Computed values

orthorhombic Ca$_{2}$Cl$_{5}$Rb (Immm), under +2.4% shear between [010] and [100] / DFT-PBEsol (remark: without LO-TO splitting) / maximum zone-center phonon frequency (no LO-TO splitting) 253 cm⁻¹
tetragonal Ga$_{2}$HfPd (P4/mmm) / rev-vdW-DF2 (remark: without LO-TO splitting) / maximum zone-center phonon frequency (no LO-TO splitting) 211 cm⁻¹